Calculations on the Si⁰–Si²⁺–O pathway for silicon migration in model D of the Si(110)–SiO2 interface (case 25: r_Si–Si = 2.35 Å, θ_Si–O–Si = 134°) with r2SCAN (CP2K, on a learned potential's structure, mesh: 2) yield an E_form vs. the atom in crystalline Si of 2.49 eV.

Calculations on As diffusion along Si⁴⁺–O–Si⁴⁺ in a-SiO2 (model A, crossing 1, ∠Si–O–Si = 119°) with HSE06 (VASP, on relaxed structures) yield an E_form vs. the atom in crystalline Si of 3.38 eV.

Calculations on the Sb jump along Si(0)-Si(2+)-O in model A of the SiO2/Si(001) interface (entry 28, with Si-Si bond length 2.35 Å and Si-O-Si bond angle 141°) with HSE06 hybrid DFT yield an E_form vs. the atom in crystalline Si of 4.49 eV.

Calculations on interfacial O in Si(111)/SiO2 (hop path Si⁰→Si³⁺→O, model E, entry #50, r(Si–Si) = 2.34 Å, θ(Si–O–Si) = 136°) with r2SCAN (VASP, on a learned potential's structure) yield an E_form vs. the atom in crystalline Si of -0.79 eV.

Calculations on the C hop at a rough Si(001)–SiO2 boundary (path Si²⁺-O-Si⁴⁺, across 26, θ(Si-O-Si) = 159°) with r2SCAN (CP2K, on a learned potential's structure) yield an E_form vs. the atom in crystalline Si of 4.07 eV, an energy after the jump minus energy before of 0.400 eV and a migration energy barrier of 0.4 eV.

Calculations on Ge migration along the O-Si⁴⁺-O path at the Si(110)/SiO2 interface (model D, around site 20, Si-O-Si angles 140° and 144°) with HSE06 (VASP, on relaxed structures, arrangements: 6, force limit: 0.02) yield an E_form vs. the atom in crystalline Si of 4.63 eV.